formula, symmetry, functional, result
KHgRuBr6 (potassium mercury ruthenium bromide), P312, r2SCAN+rVV10, minimum ruthenium–bromine bond distance d_min 2.51 Å; minimum mercury–bromine bond distance d_min 2.82 Å; minimum potassium–bromine bond distance d_min 3.20 Å
Ca2FePdO6, C2/m, r2SCAN+U, average volume per atom 11.2 A^3/atom
Hf-Zr-Ni compound HfZr2Ni, Cmcm, r2SCAN, principal EFG component V_zz at the Hf site 0.66 ×10²¹ V/m²; η_Q(Hf) 0.39; magnitude of e²qQ/h at the Hf site 53.7 MHz; maximum hafnium nuclear quadrupole resonance (NQR) frequency 11.3 MHz; principal EFG component V_zz at the Zr site -4.11 ×10²¹ V/m²; η_Q(Zr) 0.23
Sc-Pd-Ga compound ScPd3Ga, Cmcm, r2SCAN, mean Bader charge on scandium atoms 1.64 e; mean Bader charge on palladium atoms -0.67 e; mean Bader charge on gallium atoms 0.36 e
HfNi5B2 (hafnium nickel boride), Immm, r2SCAN, mean Hf Bader volume 12.4 Å3; mean Ni Bader volume 10.7 Å3; mean B Bader volume 8.3 Å3
Ba2La4Sb3O2, I4/mmm, r2SCAN+rVV10, per-atom electron population of the occupied Ba(5p) states 5.9; centre of gravity of the occupied Ba 5p states with respect to the Fermi energy -14.34 eV; per-atom electron population of the occupied La(5d) states 1.9; centre of gravity of the occupied La 5d states with respect to the Fermi energy -2.66 eV; per-atom electron population of the occupied La(4f) states 0.2; centre of gravity of the occupied La 4f states with respect to the Fermi energy -2.71 eV
Zn-Ga compound ZnGa8, I4/mmm, r2SCAN, width of the hyperbolic region 0.00 eV; absorptive part ε_2 of the interband dielectric function averaged from 800 to 2500 nm 37
La2MoO6 (lanthanum molybdenum oxide), I-42m, r2SCAN shifted to the HSE06 gap, ordinary refractive index at 589 nm 2.02; n_c(589 nm) 2.06
Cs3Rb2CeF9 (cesium rubidium cerium fluoride), P-3m1, r2SCAN, hole effective mass m_h* in the (001) plane 38 m0
V2B, Fddd, r2SCAN, "ε″ (interband, 0.5 eV) 63; ε″ (interband, 0.75 eV) 48; ε″ (interband, 1 eV) 37; ε″ (interband, 1.25 eV) 32; ε″ (interband, 1.5 eV) 31; ε″ (interband, 2 eV) 30"
La2WO6 (lanthanum tungsten oxide), Pmn2_1, r2SCAN, hole effective mass along the c axis 5.3 m0; m_h* (∥ a) 8.3 m0
SrLaO2(O2), Cm, HSE06, theoretical band gap 1.76 eV
Mg-Zn-Al compound MgZn2Al6, C2/m, r2SCAN, formation enthalpy 0.03 eV/atom
Ba-Sr-Pt compound Ba2Sr2Pt, P4/mmm, r2SCAN, minimum strontium–platinum bond distance d_min 3.07 Å; minimum barium–platinum bond distance d_min 3.15 Å; minimum barium–strontium bond distance d_min 4.40 Å
Ag2HgRuF8 (silver mercury ruthenium fluoride), P2/m, r2SCAN shifted to the HSE06 gap, theoretical absorption threshold measured from the band-gap energy 0.06 eV; photon energy hν at the 10 per micron onset of direct absorption 3.03 eV; direct absorption coefficient at 589 nm 0.00 per μm; η_max of an ideal 0.5 μm thick solar cell (direct transitions only) 7.6 %
Hf5ZnSb3 (hafnium zinc antimonide), P6_3/mcm, r2SCAN, principal EFG component V_zz at the Zn site 0.45 ×10²¹ V/m²; η_Q(Zn) 0.00; magnitude of e²qQ/h at the Zn site 1.32 MHz; maximum zinc nuclear quadrupole resonance (NQR) frequency 0.396 MHz; principal EFG component V_zz at the Sb site -3.90 ×10²¹ V/m²; η_Q(Sb) 0.57